Simulation summary

[r²SCAN+rVV10] lone titanium (Ti) atom on free-standing monolayer hexagonal BN with a single B vacancy whose 3 surrounding atoms are O-substituted, adsorption site, 71-atom periodic sheet: E_HOMO vs. vacuum level on the side with the atom = -3.00 eV, lowest unoccupied level relative to vacuum on the atom side = -1.86 eV
[r²SCAN+rVV10] single Cr atom on freestanding pristine monolayer InSe, adsorption site, 64-atom periodic sheet: E_HOMO vs. vacuum level on the side with the atom = -5.24 eV, lowest unoccupied level relative to vacuum on the atom side = -4.12 eV
[HSE06+rVV10 on r²SCAN+rVV10 geometries] lone Rh atom on a substrate-free pristine 1H-MoTe2 single layer, adsorption site, 63-atom periodic sheet: E_HOMO vs. vacuum level on the side with the atom = -5.13 eV, lowest unoccupied level relative to vacuum on the atom side = -4.14 eV
[r²SCAN+rVV10] one Ir atom on free-standing monolayer 1T-HfSe2 with one Se vacancy in the upper face, where it lands from above, in a periodic sheet of 47 atoms (remark: the spin state depends on the k-mesh): E_HOMO vs. vacuum level on the side with the atom = -5.88 eV, lowest unoccupied level relative to vacuum on the atom side = -5.85 eV
[HSE06+rVV10 on r²SCAN+rVV10 geometries] lone titanium adatom on suspended monolayer 1H-MoTe2 with one oxygen dopant replacing an Te atom of the upper face, binding site reached from above, in-plane periodic sheet, 63 atoms per cell excluding the adatom: E_HOMO vs. vacuum level on the side with the atom = -5.08 eV, lowest unoccupied level relative to vacuum on the atom side = -4.22 eV
[HSE06+rVV10 on r²SCAN+rVV10 geometries] single Hf atom on free-standing ML 1H-WSe2 with one empty Se column, adsorption site, 79-atom periodic sheet: E_HOMO vs. vacuum level on the side with the atom = -5.08 eV, lowest unoccupied level relative to vacuum on the atom side = -3.47 eV
[HSE06+rVV10 on r²SCAN+rVV10 geometries] isolated rhenium atom on a free-standing hexagonal BN monolayer with a single boron vacancy, adsorption site, 71-atom periodic sheet: E_HOMO vs. vacuum level on the side with the atom = -4.18 eV, lowest unoccupied level relative to vacuum on the atom side = -2.23 eV
[HSE06+rVV10 on r²SCAN+rVV10 geometries] isolated Ir adatom on free-standing 1H-phase monolayer MoS2 with one S vacancy in the top surface, strained biaxially by +6% (tensile), binding site reached from above, in-plane periodic sheet, 80 atoms per cell excluding the adatom: E_HOMO vs. vacuum level on the side with the atom = -5.97 eV, lowest unoccupied level relative to vacuum on the atom side = -5.31 eV
[HSE06+rVV10 on r²SCAN+rVV10 geometries] one Co atom on free-standing monolayer 1T-PtS2 with two S vacancies, one in each face and as close as they can be, where it lands, in a periodic sheet of 46 atoms: E_HOMO vs. vacuum level on the side with the atom = -6.13 eV, lowest unoccupied level relative to vacuum on the atom side = -4.94 eV
[HSE06+rVV10 on r²SCAN+rVV10 geometries] one Zn atom on free-standing pristine monolayer GaSe, where it lands, in a periodic sheet of 64 atoms: E_HOMO vs. vacuum level on the side with the atom = -5.93 eV, lowest unoccupied level relative to vacuum on the atom side = -3.39 eV
[r²SCAN+rVV10] one Rh atom adsorbed on 4% biaxially tensile-strained free-standing monolayer h-BN with a single B vacancy, adsorption site, 71-atom periodic sheet: E_HOMO vs. vacuum level on the side with the atom = -5.34 eV, lowest unoccupied level relative to vacuum on the atom side = -3.22 eV
[r²SCAN+rVV10] one Pt atom on free-standing pristine monolayer 1T-PtS2, where it lands, in a periodic sheet of 48 atoms: E_HOMO vs. vacuum level on the side with the atom = -6.08 eV, lowest unoccupied level relative to vacuum on the atom side = -4.87 eV